Simulation summary

formula & symmetry & case & method & remark & surface energy σ [J/m2] \\
\hline
orthorhombic MnSn₇O₁₆(110) surface & Immm, orthorhombic & - & r²SCAN & - & 1.39 \\
tetragonal MnFe₈(310) surface & I4/mmm, tetragonal & - & r²SCAN & - & 2.42 \\
hexagonal LuPt₂Cu₃(202̄1) surface & P6/mmm, hexagonal & - & r2SCAN+rVV10 & - & 1.98 \\
HgIn4Te2Se & P2/m & (20-1) surface & r2SCAN+rVV10 & perhaps lowered by a distortion & 0.46 \\